When the reaction Ru(dmbd)(CO)2* → Ru(dmbd)(CO)* + CO* on Ru(10-15) (dmbd: 2,3-dimethylbutadiene) is calculated with optB88-vdW//rev-vdW-DF2 (remark: the same calculation in rev-vdW-DF2 missed its lab check; a bond is so stretched that an adsorbate may be little more than its pieces; the path may not begin at the reactant's pose; no saddle, as the path falls straight to the products), the maximum energy along the proposed reaction path, relative to the adsorbed reactant is 0.00 eV.
When B on Ga's site next to Mg on Ga's site in zinc-blende GaAs (F-43m) (charge -1, Cs symmetry, local vibrational mode: the 5th highest of 6) is calculated with r2SCAN, the vibrational frequency in the harmonic approximation is 328 1/cm and the ω<sub>harm</sub> (²⁶Mg substituted for ²⁴Mg at the defect Mg) is 319 1/cm.
When an ordered monolayer of the thiol C2H6S (R-SH → RS* + ½ H2, R = ethyl) on bare Pt(111) surface (coverage 5 molecules nm⁻², 1 per surface cell) is calculated with BEEF-vdW on rev-vdW-DF2 geometries (remark: this kind of calculation missed its lab check; such changes were mostly too negative), the work function shift relative to the uncoated surface is -2.19 eV.
When WO<sub>2</sub>Cl<sub>2</sub>* → WOCl<sub>2</sub>* + O* on Cl-precovered, Si-terminated tetragonal WSi<sub>2</sub>(112) (8.0 Cl/nm²) (A = 1.24 nm²) is calculated with harmonic transition-state theory on rev-vdW-DF2 (remark: this method missed its lab check on clean surfaces' barriers; the surface itself rearranges; the layer rearranges into a higher form than its reference, and a lower one may exist; an adsorbed state may be short-lived; the layer has a lower arrangement that the search missed; may include a further rebuilding of the surface; may be too fast, as any rise to the separated fragments isn't counted), the log10(k<sub>f</sub>/s⁻¹) at 200 °C is 3.9, the log10(k<sub>f</sub>/s⁻¹) at 300 °C is 5.5 and the log10(k<sub>f</sub>/s⁻¹) at 400 °C is 6.7.
We ran PBEsol on HSE06 geometries on the Ge-Hf pair (Ge<sub>Y</sub>–Hf<sub>Y</sub>) in cubic Y<sub>2</sub>O<sub>3</sub> (Ia-3) (charge -1, spin 1/2, on the Y site with 6 O at a mean 2.28 Å and the Y site with 6 O at a mean 2.28 Å, about C1 symmetry, nucleus: O with 3 Y at 2.14 to 2.21 Å, 3.39 Å from the atom with the most spin) (remark: the sign means little, as η is near 1) and found that its electric quadrupole interaction constant eQV_zz/h of O-17 is 1.31 MHz.
We ran r²SCAN+rVV10 on the band of the torsion of SH bonded to Zn (mixed with the torsion of SH2 bonded to Zn; one mode per cell) at the reacting site before the step S-H* + MoO2Cl2 → S-MoO2Cl* + HCl on zinc-blende ZnS(110) with 1 ML of H<sub>2</sub>S (one per surface Zn), one-third dissociated into SH and H (simulation cell of 1.2 nm²) (remark: not checked against measurements; less sure, as it couples to atoms that were held) and found that its I<sub>IR</sub> per cell (E ⊥ surface) is 0.0 km/mol.
When F on O's site next to Nb on Zr's site in monoclinic ZrO2 (P21/c) (in its lowest form at each charge) is calculated with r2SCAN (remark: the pair may not be bound; its two charges lie on unlike sites or axes; not checked against measurements), the transition level ε(+2/+1) measured from the VBM is 2.93 eV, the pressure coefficient of the energy separation from the VBM up to the (+2/+1) level is 14 meV/GPa and the pressure coefficient of E<sub>C</sub> − ε(+2/+1) is -13 meV/GPa.
When an ordered monolayer of the alcohol C4H10O (R-OH → RO* + H*, R = butyl, H* on a surface anion) on clean RuO<sub>2</sub>(110) surface (coverage 2.55 molecules nm⁻², 1 per surface cell) is calculated with BEEF-vdW on rev-vdW-DF2 geometries (remark: not checked against measurements; r2SCAN+rVV10's magnetism here may be an artefact), the bare-substrate work function is 5.78 eV.
When gaseous PHF2 (name: difluorophosphine) is calculated with binary-encounter-Bethe (BEB) theory on Hartree-Fock orbitals with an ωB97M-V threshold (remark: this method missed its lab check), the σ<sub>max</sub> (total electron-impact ionization) is 4.96 Å².
When an adsorbed Ag monomer on compressively strained Co(0001) (1.5%, biaxial) is calculated with RPBE (remark: not checked against measurements), the lowest hopping diffusion barrier is 0.031 eV.
When a Nb dopant on a Bi site in rhombohedral Bi<sub>2</sub>Te<sub>3</sub> (R-3m) is calculated with HSE06 (remark: a charge may not be stable; this method missed its lab check), the max. stable charge state q is 2 e and the lowest value of q among the stable charge states is -1 e.
We ran r2SCAN on an O atom (bonded to 3 In and 1 Zn; 2.87 Å from the defect) at interstitial H (charge +1; as a hydroxyl; nearest metals Zn at 2.4 Å, In at 2.6 Å, In at 2.7 Å, Zn at 2.9 Å and Zn at 3.0 Å) in amorphous indium gallium zinc oxide with an atomic ratio of In:Ga:Zn = 1:1:2 (remark: not checked against measurements; a learned potential made the glass; without the cell's charged background, about 0.2 eV higher per unit of positive charge; with the core hole its sign may differ) and found that its initial-state O 1s core-level binding energy shift relative to the O average in the defect-free film is 0.40 eV and its O 1s binding energy shift in the initial-state approximation, relative to the same atom without the defect is 0.23 eV.
We ran rev-vdW-DF2 on Al_2 on bare Si(100)-p(2×2) with tilted (buckled) dimers (lowest-energy geometry found, no chemical reaction with the support) (remark: the same calculation in r2SCAN+rVV10 missed its lab check) and found that its per-atom dissociation energy of the supported cluster into isolated adatoms is 0.46 eV and its ΔE for detaching one adatom to infinite separation on the surface is 0.92 eV.
When the Sr-Ta pair (Sr<sub>Hf</sub>–Ta<sub>Hf</sub>) in ordered Hf<sub>0.5</sub>Zr<sub>0.5</sub>O<sub>2</sub> (Pc) (polar orthorhombic phase, Hf and Zr in alternate (001) planes, charge 0, spin 1/2, about C1 symmetry, nucleus: O with 1 Hf at 2.08 Å, 1 O at 2.08 Å, 1 Zr at 2.10 Å and 1 Sr at 2.33 Å, with the most spin) is calculated with DD-PBE0 on HSE06 geometries (remark: this charge is never the stable one), the isotropic ¹⁷O hyperfine constant A<sub>iso</sub> is -51.0 MHz, the anisotropic part b of the ¹⁷O hyperfine interaction (A∥ = a<sub>iso</sub> + 2b) is -94.5 MHz, the electric quadrupole interaction constant eQV_zz/h of O-17 is -9.73 MHz and the Voronoi spin population of the atom is 0.584 electrons.
When one impact of a neutral 25 eV H atom on amorphous SiO2 with 4.1 Si-CH3 per nm² (incident along the normal, aimed at a point 0.1 Å from the highest Si atom, on a line that passes 1.28 Å from H 1.7 Å above the top and 1.40 Å from C 0.8 Å above the top, slab at 0 K, depths below the host's highest atom, negative above it) is calculated with r²SCAN molecular dynamics (remark: the pseudopotentials make the closest collision's repulsion too low; one trajectory, not a mean; a learned potential made the glass), the E<sub>k</sub>(slab) after 0.1 fs is 0.00 eV, the E<sub>k</sub>(slab) after 1 fs is 0.00 eV, the E<sub>k</sub>(slab) after 2 fs is 0.00 eV, the E<sub>k</sub>(slab) after 2.9 fs is 0.00 eV, the E<sub>k</sub>(slab) after 3.8 fs is 0.00 eV and the E<sub>k</sub>(slab) after 4.7 fs is 0.02 eV.
When a surface Si atom (bonded to 3 N, and to Mo of the adsorbate; 0.1 Å below the adsorbate-free surface's top heavy atom) beside reacted Mo(CO)6 (split into C5MoO5 (on N and Si) and CO (on N and Si)) on pristine β-Si<sub>3</sub>N<sub>4</sub>(0001) (θ = 0.67 nm⁻²) is calculated with PBEsol ΔSCF on r²SCAN+rVV10 geometries (remark: its lab check passed, but had no case like this; the surface is metastable, as it has a lower form; other products may be lower), the Si 2p3/2 core-level binding energy (CLBE, from the surface's pre-adsorption vacuum level, aligned to one measured peak) is 106.29 eV and the Si 2p3/2 binding energy shift relative to the substrate peak is -0.43 eV.
We ran r²SCAN molecular dynamics on the W primary knock-on atom (PKA) in WSe<sub>2</sub> (2H, PKA with 6 Se neighbours, 150 atoms, T = 0 K, r2SCAN+rVV10 lattice, direction [-0.32 1 -0.68 -0.47], 16° from the closest bond vector, passing 0.7 Å from the Se atom 2.4 Å ahead) and found that its max. KE of any other atom (E<sub>PKA</sub> = 6.91 eV) is 2.7 eV, its max. KE of any other atom (E<sub>PKA</sub> = 9.95 eV) is 4.2 eV, its max. KE of any other atom (E<sub>PKA</sub> = 14.3 eV) is 6.6 eV, its max. KE of any other atom (E<sub>PKA</sub> = 17.2 eV) is 8.2 eV, its max. KE of any other atom (E<sub>PKA</sub> = 20.6 eV) is 10.1 eV and its max. KE of any other atom (E<sub>PKA</sub> = 24.8 eV) is 12.5 eV.
We ran HSE06 on the Hf-Sc pair (Hf<sub>Al</sub>–Sc<sub>Al</sub>) in AlN (charge -1, spin 1, about Cs symmetry, nucleus: N with 2 Al at 1.80 Å, 1 Hf at 2.05 Å and 1 Sc at 2.15 Å, 2.05 Å from the atom with the most spin) and found that its smallest-magnitude principal value of the ¹⁴N hyperfine tensor is -0.59 MHz, its ¹⁴N principal hyperfine coupling constant (middle by magnitude) is -1.03 MHz, its ¹⁴N HFC tensor principal value of greatest magnitude is -3.36 MHz and its core-polarization correction to the ¹⁴N Fermi-contact hyperfine coupling is -0.40 MHz.
When the gas-phase dissociative electron attachment e⁻ + GeMe2(tBu) → GeMe2⁻ + tBu is calculated with CCSD(T)//ωB97X-D3(BJ) (remark: not checked against measurements), the reaction threshold energy from thermochemistry at 0 K is 1.27 eV.
When an O atom (neighbours Ga at 1.83 Å (which has 4 O), Ga at 1.85 Å (4 O), In at 2.24 Å (5 O); 2.34 Å from the defect) at an O vacancy (charge +2; the missing O was bonded to 2 Ga and 1 Zn; nearest metals Ga at 2.1 Å, Ga at 2.4 Å, Ga at 2.8 Å, Ga at 3.0 Å and Zn at 3.2 Å) in amorphous indium gallium zinc oxide with an atomic ratio of In:Ga:Zn = 1:4:1 is calculated with HSE06 on r²SCAN geometries (remark: such values missed their lab check; a learned potential made the glass), the C_Q(¹⁷O) is 6.37 MHz and the asymmetry parameter η of the electric field gradient tensor is 0.14.
When the reaction Ta(NMe2)5 → Ta(NMe2)4* + NMe2* (dissociative adsorption) on bare (10-10)-oriented wurtzite ZnO substrate (surface supercell of 1.34 nm²) is calculated with HSE06-D3(BJ)//r²SCAN+rVV10 (remark: r2SCAN+rVV10 missed its lab check on barriers; a lower path may exist; crowded by its periodic images), the transition-state energy relative to the adsorbed state is 0.52 eV, the saddle-point energy relative to the separated reactants is -1.89 eV, the activation energy for the back reaction is 1.12 eV and the effective energy barrier (largest climb from any state to any later state on the path) is 0.52 eV.
When a C atom (bonded to H, 2 C and Pt) of intact adsorbed Pt(MeCp)Me3 on clean GaN(10-10) (θ = 1.01 nm⁻²) is calculated with r²SCAN on r²SCAN+rVV10 geometries (remark: partly dissociated, with a bond stretched by over 18%; at best metastable, as a reacted form is lower), the Bader effective charge of carbon in the ground state is -0.08 e, the Bader charge of C with the core hole (hole charge included) is -1.22 e and the change in adsorbate Bader electron population from the ground state to the core-hole state (overestimates electron transfer) is 0.23.
We ran RPBE//r²SCAN+rVV10 on the etch reaction GaF3(s) + 3 C2H6(g) → Ga(C2H5)3(g) + 3 HF(g) of GaF<sub>3</sub>(s) (R-3c) (remark: only r2SCAN+rVV10 has a lab check's verdict) and found that its energy change of the overall reaction per etched atom is 4.30 eV.
When GaN:Mg,Sn (16.7 and 16.7 cat%, respectively), layered hexagonal structure with the layers fixed flat (zero pressure, one Ga<sub>32</sub>Mg<sub>8</sub>Sn<sub>8</sub>N<sub>48</sub> SQS) is calculated with LDA (remark: not checked against measurements), the relative energy with respect to the wurtzite phase is 339.8 meV per formula unit.